With HSE06, we obtain for cubic Th3P4-type Ti₃N₄ an enthalpy of formation of -1.4 eV atom⁻¹. Calculations on SiTe₄O₄F₂₀ (I-4) with G₀W₀@r²SCAN (with r²SCAN's spin-orbit coupling added) yield a theoretical min. direct gap (G0W0, incl. SOC) of 8.69 eV and a theoretical difference between the direct and fundamental band gaps (G0W0+SOC) of 0.00 eV. With HSE06, we obtain for Mg2Be3Te5 (P21) a theoretical VBM–CBM gap of 3.1 eV. With r2SCAN, we obtain for Ba₃Cu₄Si₂ (Cmmm) an enthalpy of formation of -0.1 eV atom⁻¹.